DFT results

When Al2GaIn2As5 (space group No. 160) is calculated with MACE-MPA-0 (machine-learned potential), the Hill shear modulus is 25.66 GPa, the Hill-averaged Young's modulus is 67.63 GPa, the elastic tensor component C11 is 104.5 GPa, the elastic tensor component C12 is 43.92 GPa, the elastic tensor component C13 is 35.74 GPa and the elastic tensor component C33 is 116.2 GPa.
We ran PBE+D3(BJ) on a two-dimensional crystal of SnSSe (space group No. 11) (2 layers) (remark: doubtful) and found that its average electron effective mass is 0.33 m_e.